Calculated properties

CCSD(T) with measured sublimation enthalpies predicts that the reaction 2 MoO2Cl2(g) + 8 HCOOH(g) → Mo(s) + MoCl4(g) + 8 CO2(g) + 4 H2(g) + 4 H2O(g) has a Δ$_{r}$H(298 K) of -1.82 eV.

r2SCAN+rVV10 predicts that a supported Pd_4 cluster on a graphene sheet (lowest form found, unreacted with the surface) (remark: this method missed its lab check; this method wrongly makes the bulk metal magnetic) has an energy per atom relative to the bulk metal of 2.13 eV.